First-principles data

Compound & Symmetry & Case & Theory & Remark & Result \\
\hline
Ru & P63/mmc & Si-Cl pair (Si on Ru's site and Cl off-centre on a vacant Ru site), 96-site supercell, 3.70 Å apart, on lattice sites 4.27 Å apart, sharing 3 host neighbours, Cl beside 3 Ru & PBEsol on rescaled r2SCAN geometries & the same calculation in r2SCAN missed its lab check on indium's pairs in Cu and Ag; may include binding to the vacancy beside Cl; the interaction reaches far, so further shells and periodic images may matter & pair binding energy (positive when binding is favorable) -0.130 eV \\
regular Zr–O bond near the interface of orthorhombic-phase Hf$_{0.5}$Zr$_{0.5}$O$_{2}$(100) on amorphous SiO$_{2}$ & - & 0.6 Å into the orthorhombic Hf0.5Zr0.5O2 from interface 1, total charge 0, reaction: Zr-O + H2O → Zr-OH + H-O & r2SCAN+rVV10 & one path at one site in one model; not checked against measurements & IS energy referenced to the separated reactants, neutral site and gas-phase H$_{2}$O -0.31 eV; FS energy referenced to the separated reactants, neutral site and gas-phase H$_{2}$O -0.66 eV \\
WC (tungsten carbide) & P$\bar{6}$m2, #187 & interstitial Au atom & RPBE on r2SCAN geometries & not checked against measurements; it pushes an atom of C off its site & dissolution energy of Au, referenced to bulk Au 13.16 eV \\
amorphous oxide of In and Ga in the atomic ratio 1:5 & - & O atom (bonded to 2 In and 1 Ga; 2.51 Å from the defect) at interstitial H (charge +1; as a hydroxyl; nearest metals Ga at 2.3 Å, Ga at 2.5 Å, Ga at 2.6 Å, Ga at 2.7 Å and Ga at 2.9 Å) & LAK on r2SCAN geometries & such values missed their lab check; a learned potential made the glass & ¹⁷O quadrupolar coupling constant C_Q 4.65 MHz \\
diamond-cubic Ge & Fd-3m & Bi on Ge's site next to Ga on Ge's site, in its lowest form at each charge & DD-r2SCAN & - & relaxation volume of the defect with charge 0 16.4 Å3; rate of change of formation energy with (001) in-plane biaxial tensile strain at charge 0 -98 meV/%; strain coefficient of the formation energy for uniaxial stress along [110], tension positive, charge state q = 0 -48 meV/% \\
gaseous Ta(NH2)2 & - & name: diamidotantalum & binary-encounter-Bethe (BEB) theory on G0W0 levels//ωB97X-D3(BJ) & not checked against measurements & 8 eV total electron ionisation (EI) cross-section 0.911 Å²; 10 eV total electron ionisation (EI) cross-section 2.11 Å²; 12 eV total electron ionisation (EI) cross-section 3.43 Å²; 15 eV total electron ionisation (EI) cross-section 5.25 Å²; 20 eV total electron ionisation (EI) cross-section 7.84 Å²; 30 eV total electron ionisation (EI) cross-section 10.8 Å² \\
added Ir atom in hydrogenated amorphous silicon carbide with 42% H (SiC:H) & - & charge 0, mean over cells & r²SCAN & not checked against measurements; the glass is a bond-switching model; a lower path may be missing; charge or spin leaves the guest in some cells & effective migration barrier over 10 Å, measured from the lowest site 4.00 eV \\
the reaction Mo(PF3)3* → Mo(PF3)2* + PF3* on Mo/N-terminated β-Mo2N(001) & - & - & harmonic transition-state theory on rev-vdW-DF2 & this method missed its lab check on barriers; an earlier saddle may be higher; further bonds break past the saddle & log10(k$_{1}$/s⁻¹), forward step, T = 200 °C 9.2; log10(k$_{1}$/s⁻¹), forward step, T = 300 °C 9.8; log10(k$_{1}$/s⁻¹), forward step, T = 400 °C 10.2; log10 of the backward rate constant in site⁻¹ s⁻¹ at 300 °C and unit coverages 9.0 \\
Cl-terminated Si$_{0.5}$Ge$_{0.5}$(100)-(2×1) with one Cl per dimer atom & - & etch step (*Ge)GeCl3 + HCl(g) → *GeH + GeCl4(g) (HCl breaking the last Ge-Ge back bond; once the site has reacted with 2 Cl2), at the Ge that starts bonded to Cl at 2.17, Cl at 2.17, Cl at 2.18 and Ge at 2.57 Å, whose 2.57 Å bond breaks, 1.22 nm² cell & r2SCAN+rVV10 & includes the strain of a crowded layer; may include the relief of strain in an etched pit; one random arrangement of the alloy & change in zero-point energy from isolated reactants to isolated products 0.04 eV \\
reaction Al(C2H5)* → Al* + C2H5* on Al-terminated D023-ZrAl3(110) & - & - & RPBE//rev-vdW-DF2 & this method puts whole depositions too far uphill & energy change of the surface reaction, each species adsorbed on its own 0.19 eV \\
α-cristobalite SiO2(101) with 4.9 single silanols per nm² & - & band of the Si-O stretch of O bonded to Hf and Si (mixed with the Hf-O stretch of O bonded to Hf and Si; one mode per cell) at the reacting site before the step O-HfBr3* + H2S → O-HfBr2(SH)* + HBr (earlier: HfBr4 binds at O-H and loses Br as HBr), 1.6 nm² cell & HSE06-D3(BJ) & not checked against measurements & IR intensity per cell with the field normal to the surface 380 km/mol \\
alpha-alumina & - & substitutional La impurity at the Al site, in its lowest form at each charge & DD-r2SCAN & the supercell may bias an open shell's anisotropy; not checked against measurements & dE_f/dε_∥ ((001) biaxial strain, tension positive, charge state +2, E$_{F}$ = E$_{VBM}$) -438 meV/%; strain derivative of the defect formation energy for uniaxial stress along [100] (tensile strain positive), charge state +2, E$_{F}$ at the VBM, minimum over defect orientations -184 meV/%; maximum strain derivative of the defect formation energy over orientations, uniaxial tension along [100], charge state +2, Fermi level at the VBM -117 meV/% \\
reaction iPr-dad* + O* → CH3CH(CH3)NCHCHNC(CH3)CH3* + OH* on Ni(111) & - & iPr-dad: 1,4-diisopropyl-1,4-diazabutadiene & r2SCAN+rVV10//rev-vdW-DF2 & not checked against measurements & energy change of the surface reaction, each species adsorbed on its own -0.05 eV \\
Mo(C6H6) adsorbed on Mo(110) precovered with 11.4 O per nm² & - & 1.75 nm² cell & rev-vdW-DF2 & this method missed its lab check on clean surfaces; the layer rearranges into a higher form than its reference, and a lower one may exist; the layer has a lower arrangement that the search missed & formation energy relative to Mo(s), CH$_{4}$(g) and H$_{2}$(g) 6.08 eV \\
diamond cubic silicon & - & interstitial Si adjacent to a Pt substitutional, net spin 1 μB at charge +1 and 0 μB at charge 0 & HISS & it has rearranged away from the named sites; this method missed its lab check & (+/0) defect level above the top of the valence band 0.16 eV; (+/0) defect level below the bottom of the conduction band 1.26 eV \\
gaseous Cr(CO)4(PH3)⁻ & - & doublet, anion of: tetracarbonyl(phosphine)chromium & ωB97X-D3(BJ) & - & maximum C-Cr-P angle 176 degrees \\